## Ge(110) with a monolayer of F (one on each outermost Ge atom), etch step (*Ge)GeF3 + HF(g) → *GeH + GeF4(g) (HF breaking the last Ge-Ge back bond; once the site has reacted with 2 F2), periodic slab with a lateral area of 1.36 nm²
r²SCAN+rVV10 results
remark: not checked against measurements
E_ads of the reactant (negative if bound): -0.27 eV

## (2×1) Si(001) with H termination everywhere else, band of the bend of GeH bonded to Ge and two Si (2 modes per cell) at the reacting site after the step SiH3CH3(g) → SiH2CH3* + H* (at the two atoms of one dimer (bare Ge and bare Ge)), lateral cell size 2.4 nm²
r²SCAN+rVV10 results
remark: not checked against measurements; the product may have lower forms
integrated IR absorption intensity per cell, polarised along the surface normal: 0.5 km/mol

## single Ti atom on a free-standing 1H-MoS2 sheet one layer thick, with one S vacancy on its upper face, stretched 4% biaxially
RPBE on r²SCAN+rVV10 geometries results
remark: not checked against measurements
crossing barrier from the upper face to the lower face, with the landed adatom as initial state: 2.94 eV
energy barrier for penetration through the sheet from below, measured from the landing site: 1.22 eV

## glassy TeO2, reaction Te-O + HF → Te-F + H-O of one molecule with one Te-O bond, at one typical 1.91 Å bond of the attacked TeO3 unit, leaving O shared by 2 Te with a bond angle of 131°, product-state values
r²SCAN+rVV10 results
remark: a learned potential made the glass; the molecule splits at another bond first; the attacked bond doesn't fully break
d(Te–O) between the attacked and leaving atoms: 2.04 Å
separation between the Te under attack and the incoming molecule's F: 2.16 Å
distance between the F of the molecule and the transferred H: 2.58 Å
internuclear distance r from the migrating H to the leaving-group O: 0.99 Å

## In-Ga-Zn oxide (amorphous, 4:1:1 metal atomic ratio), In atom (bonded to 6 O at 2.13 to 2.35 Å), pristine, quenched model 7
r²SCAN results
remark: such values missed their lab check, which had only other elements; a learned potential made the glass
¹¹⁵In quadrupolar coupling constant C_Q: -123 MHz
EFG asymmetry parameter η: 0.56

## amorphous indium-zinc oxide (1:2 In:Zn), Zn atom (bonded to 4 O; 2.64 Å from the defect) at interstitial H (charge -1; as a hydroxyl; nearest metals Zn at 2.4 Å, In at 2.5 Å, Zn at 2.6 Å, In at 2.7 Å and Zn at 2.7 Å)
HSE06 on r²SCAN geometries results
remark: such values missed their lab check; a learned potential made the glass; it may ionize in a larger cell; metals trap two of the electrons, and in HSE06 such forms are almost never as stable as charge +1
⁶⁷Zn quadrupole coupling constant (C_Q): -17.8 MHz

## BaTiO3 (barium titanium oxide) in P4mm, tetragonal perovskite structure, shear on the (010) plane in the [101] direction, all other stress components relaxed
r²SCAN results
remark: in r2SCAN the structure is unstable, or nearly so, even before it's strained; the structure may change to another form before the highest stress
volume strain εV under 1.92% applied shear strain: 0.5 %
volume strain εV under 2.4% applied shear strain: 0.5 %
volume strain εV under 3.5% applied shear strain: 0.7 %
volume strain εV under 7% applied shear strain: 1.5 %
volume strain εV under 10.5% applied shear strain: 2.9 %
volume strain εV under 14% applied shear strain: 5.1 %

## amorphous In-Ga-Zn oxide (In:Ga:Zn = 1:1:2), Zn atom (with a share of the trapped electrons; neighbours O at 1.99, 2.02 and 2.13 Å; nearest metal Zn at 2.50 Å; 1.62 Å from the defect) at an O vacancy (charge 0; the missing O was bonded to 1 In and 2 Zn; nearest metals Zn at 1.6 Å, Zn at 1.6 Å, In at 2.1 Å, Zn at 2.8 Å and In at 3.0 Å)
r²SCAN results
remark: not checked against measurements; a learned potential made the glass; with the core hole its sign may differ
initial-state Zn 1s core-level binding energy shift relative to the Zn average in the defect-free film: 0.69 eV
Zn 1s binding energy shift without final-state effects, relative to the same atom in the absence of the defect: 0.96 eV

## Cr(C5H5)(CO)3H in the solid state, molecular solid crystallizing in P21/c, primitive cell containing 4 formula units
rev-vdW-DF2 results
remark: this method missed its lab check on differences between like compounds; this functional's sublimation energies depend on the pseudopotentials
electronic sublimation energy (no vibrational corrections): 83.8 kJ/mol
ΔH_subl at T = 298 K: 79.3 kJ/mol
crystal dissociation energy into unrelaxed monomers: 86.2 kJ/mol
single-molecule energy change on optimisation in vacuo from the solid-state geometry: -2.4 kJ/mol

## Ru(C6H6)* dissociation to Ru* + C6H6* over Al/Ru-terminated RuAl(110)
harmonic transition-state theory on optB88-vdW//rev-vdW-DF2 results
remark: the same calculation in rev-vdW-DF2 missed its lab check on barriers
decadic logarithm of the forward rate coefficient in s⁻¹ at 200 °C: 0.4
decadic logarithm of the forward rate coefficient in s⁻¹ at 300 °C: 2.4
decadic logarithm of the forward rate coefficient in s⁻¹ at 400 °C: 3.8
log₁₀(k_−1/s⁻¹), reverse step, per site with θ = 1 for each reacting adsorbate, T = 300 °C: 8.9

## BN in P6_3mc, decohesion between adjacent (10-10) planes, wurtzite, cleaved across the 1.47 Å interlayer spacing, mixed B/N termination on both faces
r²SCAN results
bonds cut per unit area of the cleavage plane: 18.7 per nm²
elastic stiffness C′_33 (x′_3 along the plane normal): 973 GPa

## α-Al2O3 in R-3c, Ge–La complex (Ge_Al–La_Al), most stable geometry for each charge state
r²SCAN results
remark: the supercell may bias an open shell's anisotropy; not checked against measurements
dΔE_f/dε for (001) in-plane biaxial strain (positive in tension), q = +2, εF = 0 at the VBM: -455 meV/%
rate of change of the formation energy with uniaxial-stress tensile strain along [100], q = +2, Fermi energy at the valence band edge, lowest value over orientations: -168 meV/%
maximum strain derivative of the defect formation energy over orientations, uniaxial tension along [100], charge state +2, Fermi level at the VBM: -146 meV/%